Calculated properties

Task: estimate the r2SCAN meta-GGA result for the (011) facet of Ga2VO4 [Imma] (outermost layer Ga, subsurface O).
Answer: E_vac − EF 3.6 eV

Task: estimate the r2SCAN with HSE06 band edges result for Co on Al's site in Ag2Al2Se3S [C2] (in the growth that favours it most) (remark: further charges may be stable).
Answer: energy of defect formation with the Fermi level at the gap centre 0.35 eV

Task: estimate the r2SCAN+rVV10 with HSE06 band edges result for F_S in Ag2CdSnSeS3 [Cm] (2a site, fractional coordinates 0.86, 0, 0.72, growth limit where the defect forms most readily).
Answer: formation energy at the VBM for charge state +1 0.47 eV and formation energy at the VBM for charge state -1 2.31 eV

Task: estimate the HSE06 hybrid DFT result for the (001) facet of VO(PO4) [P4/n] (outermost layer O, subsurface 4 O, from the bulk band edges).
Answer: electron affinity χ 5.6 eV